Within DFT (r2SCAN), a (11-20)-oriented surface of HfTaC$_2$ (hafnium tantalum carbide) (space group No. 166) (film 4.8 angstroms in thickness) (remark: doubtful: it includes the strain energy of another functional's geometry) is found to have a surface energy γ of 3.86 J/m^2.
Within PBEsol+U, MnFe$_3$F$_8$ (manganese iron fluoride) (space group No. 65) (remark: not the ground state) is found to have a maximum site-projected spin moment of 4.706 μ_B.
Within SevenNet-0 (machine-learned potential), the intermetallic ZrNiAl (10-10) surface (space group No. 189) (film 17.9 angstroms in thickness) is found to have a surface energy γ of 1.71 J/m^2.
ZrTaMoWSi$_8$ (space group No. 3) was studied in DFT (PBEsol), where its average distance from W to its 14 nearest neighbors equals 2.850 Å and its average distance from Mo to its 14 nearest neighbors equals 2.848 Å.